Computed values

Crystal & System & Theory & Remark & Result \\
\hline
Langmuir–Hinshelwood step Ru(CO)$_4$* + O* → Ru(CO)$_3$* + CO$_2$* on the (0001) surface of Ru precovered with 5.0 O per nm² & 1.59 nm² cell & harmonic transition-state theory on r2SCAN+rVV10//rev-vdW-DF2 & the same calculation in rev-vdW-DF2 missed its lab check on clean surfaces' barriers; a ligand is bound by another atom than usual; the barrier may be too low, as DFT didn't follow the whole path; DFT didn't follow the whole path; may be too fast, as any rise to the separated fragments isn't counted & log10 of the forward rate constant in s⁻¹ at 200 °C, per site at unit coverages -5.7; log10 of the forward rate constant in s⁻¹ at 300 °C, per site at unit coverages -2.3; log10 of the forward rate constant in s⁻¹ at 400 °C, per site at unit coverages 0.2 \\
reaction Rh(CH2CHCHCH2)(Cp)* → Rh(cyclo[CCHCHCHCH])(CH2CHCHCH2)* + H* on Rh(211) precovered with 7.9 O per nm² & 1.78 nm² cell & harmonic transition-state theory on optB88-vdW//rev-vdW-DF2 & the same calculation in rev-vdW-DF2 missed its lab check on clean surfaces' barriers; the surface itself rearranges; the layer rearranges into a higher form than its reference, and a lower one may exist; may be too fast, as any rise to the separated fragments isn't counted & log10 k$_{fwd}$ (s⁻¹) at 200 °C 5.0; log10 k$_{fwd}$ (s⁻¹) at 300 °C 6.5; log10 k$_{fwd}$ (s⁻¹) at 400 °C 7.5; base-10 logarithm of the reaction probability per incident gas molecule at 300 °C, if not blocked by the layer 0.0 \\
CH$_3$CH(CH$_3$)NC(CH$_2$)NC(CH$_3$)CH$_3$(ads) → CH$_3$CH(CH$_3$)NC(CH$_2$)NC(CH$_2$)CH$_3$(ads) + H(ads) on Al/Cu-terminated η2-CuAl(001) in the b < c < a axis setting & - & harmonic transition-state theory on optB88-vdW//rev-vdW-DF2 & the same calculation in rev-vdW-DF2 missed its lab check on barriers; the barrier may be far too high, as the path may not begin at the reactant's lowest pose & log10 k$_{fwd}$ (s⁻¹) at 200 °C 5.9; log10 k$_{fwd}$ (s⁻¹) at 300 °C 7.2; log10 k$_{fwd}$ (s⁻¹) at 400 °C 8.1; log10 of the reverse rate constant in s⁻¹ at 300 °C, per site at unit coverages 2.4 \\
TiF$_4$* + SiCl$_3$* → TiF$_3$* + SiCl$_3$F* step on the (0001) surface of Ti$_5$Si$_3$ with mixed Si/Ti termination & - & harmonic transition-state theory on optB88-vdW//rev-vdW-DF2 & the same calculation in rev-vdW-DF2 missed its lab check on barriers; the program warned about an electronic state; the barrier may be too low, as DFT didn't follow the whole path; a much lower path may exist & log10 of the forward rate constant in s⁻¹ at 200 °C, per site at unit coverages -3.4; log10 of the forward rate constant in s⁻¹ at 300 °C, per site at unit coverages -0.5; log10 of the forward rate constant in s⁻¹ at 400 °C, per site at unit coverages 1.5; log10 of the reverse rate constant in s⁻¹ at 300 °C, per site at unit coverages 3.6 \\
CHCHCHCHC_ads → CCHCHCHC_ads + H_ads on silicon-terminated Mo$_5$Si$_3$(110) & - & harmonic transition-state theory on rev-vdW-DF2 & this method missed its lab check on barriers & log10 k$_{fwd}$ (s⁻¹) at 200 °C 7.5; log10 k$_{fwd}$ (s⁻¹) at 300 °C 8.7; log10 k$_{fwd}$ (s⁻¹) at 400 °C 9.5; log10 of the reverse rate constant in s⁻¹ at 300 °C, per site at unit coverages 5.3 \\
reaction AlH(N(CH3)3)* → Al(N(CH3)3)* + H* on Al-terminated D023-ZrAl3(110) & - & harmonic transition-state theory on r2SCAN+rVV10//rev-vdW-DF2 & the same calculation in rev-vdW-DF2 missed its lab check on barriers & log10 k$_{fwd}$ (s⁻¹) at 200 °C 8.6; log10 k$_{fwd}$ (s⁻¹) at 300 °C 9.4; log10 k$_{fwd}$ (s⁻¹) at 400 °C 9.9; log10 of the reverse rate constant in s⁻¹ at 300 °C, per site at unit coverages 8.7 \\
CH$_3$CH$_2$OH(ads) → CH$_3$CH$_2$O(ads) + H(ads) on Mo(110) at a PhEt precoverage of 1.7 nm⁻² & 1.75 nm² cell, PhEt: ethylbenzene & harmonic transition-state theory on RPBE//rev-vdW-DF2 & the search may have missed a lower arrangement of the layer; the reactant is unbound in this method, so this means little & log10 k$_{fwd}$ (s⁻¹) at 200 °C 10.4; log10 k$_{fwd}$ (s⁻¹) at 300 °C 10.8; log10 k$_{fwd}$ (s⁻¹) at 400 °C 11.0 \\
reaction Zr(CH3O)(MeCp)* → Zr(CH3O)* + (MeCp)* on Si-terminated ZrSi2(021) (axes c < a < b) & - & harmonic transition-state theory on optB88-vdW//rev-vdW-DF2 & the same calculation in rev-vdW-DF2 missed its lab check on barriers; close to its periodic image, so may depend on the cell's size; the barrier may be too low, as DFT didn't follow the whole path; a much lower path may exist & log10 k$_{fwd}$ (s⁻¹) at 200 °C -5.7; log10 k$_{fwd}$ (s⁻¹) at 300 °C -2.2; log10 k$_{fwd}$ (s⁻¹) at 400 °C 0.2; log10 of the reverse rate constant in s⁻¹ at 300 °C, per site at unit coverages 5.7 \\
reaction SiH$_4$* → SiH$_3$* + H* on Si-terminated CoSi$_2$(111) precovered with 0.7 iPr-dad per nm² & 1.49 nm² cell, iPr-dad: 1,4-diisopropyl-1,4-diazabutadiene & harmonic transition-state theory on r2SCAN+rVV10//rev-vdW-DF2 & the same calculation in rev-vdW-DF2 missed its lab check on clean surfaces' barriers; DFT didn't follow the whole path & log10 k$_{fwd}$ (s⁻¹) at 200 °C 8.1; log10 k$_{fwd}$ (s⁻¹) at 300 °C 8.8; log10 k$_{fwd}$ (s⁻¹) at 400 °C 9.2; log10 of the reverse rate constant in s⁻¹ at 300 °C, per site at unit coverages -1.7; base-10 logarithm of the reaction probability per incident gas molecule at 300 °C, if not blocked by the layer -2.9 \\
the reaction Ir(cod)(Cp)* + O* → Ir(Cp)* + cyclo[CH(O)CH2CH2CHCHCH2CH2CH]* on Ir(211) & cod: 1,5-cyclooctadiene & harmonic transition-state theory on RPBE//rev-vdW-DF2 & an adsorbate's ring lies on the surface, and has nearly left its metal; the saddle is only one stage's, and another may be higher; the barrier may be far too high, as the path may not begin at the reactant's lowest pose; DFT didn't follow the whole path & log10 of the forward rate constant in s⁻¹ at 200 °C, per site at unit coverages -26.1; log10 of the forward rate constant in s⁻¹ at 300 °C, per site at unit coverages -19.4; log10 of the forward rate constant in s⁻¹ at 400 °C, per site at unit coverages -14.7 \\
breakdown of Ru(CH3)F4 already adsorbed on Al/Ru-terminated RuAl(110) into RuF4* and CH3* & - & harmonic transition-state theory on RPBE//rev-vdW-DF2 & the barrier may be far too high, as the top wasn't joined to the reactant; no saddle, as the path falls straight to the products & log10 k$_{fwd}$ (s⁻¹) at 200 °C 8.0; log10 k$_{fwd}$ (s⁻¹) at 300 °C 8.7; log10 k$_{fwd}$ (s⁻¹) at 400 °C 9.2; log10 of the reverse rate constant in s⁻¹ at 300 °C, per site at unit coverages 6.1 \\
the reaction CH2CNH* → CH2CN* + H* on Al-terminated NiAl(100) & - & harmonic transition-state theory on rev-vdW-DF2 & this method missed its lab check on barriers & log10 k$_{fwd}$ (s⁻¹) at 200 °C 0.7; log10 k$_{fwd}$ (s⁻¹) at 300 °C 2.9; log10 k$_{fwd}$ (s⁻¹) at 400 °C 4.5; log10 of the reverse rate constant in s⁻¹ at 300 °C, per site at unit coverages -0.3; log10 of the reactive sticking probability at 300 °C 0.0 \\